{"compound": "baddeleyite (ZrO₂)", "system": "Ga-on-Zr substitution next to an O vacancy, charge +2, spin 1/2, on the O site with 3 Zr at a mean 2.09 Å, about C1 symmetry, nucleus: Zr with 6 O at 2.02 to 2.20 Å, 2.18 Å from the atom with the most spin", "method": "DFT-HSE06", "remark": "the isotropic part lacks core polarization", "axial hyperfine parameter b of ⁹¹Zr (defined by A∥ = a + 2b) [MHz]": 0.58}
{"compound": "HfZrO₄", "space_group": "#7", "system": "W-on-Hf substitution next to a H interstitial, polar orthorhombic phase, Hf and Zr in alternate (001) planes, charge -1, spin 1, about C1 symmetry, nucleus: Zr with 7 O at 2.04 to 2.26 Å, 3.41 Å from the atom with the most spin", "method": "DD-PBE0 on HSE06 geometries", "remark": "hardly checked against measurements for such a metal; the isotropic part lacks core polarization", "axial hyperfine parameter b of ⁹¹Zr (defined by A∥ = a + 2b) [MHz]": -0.44}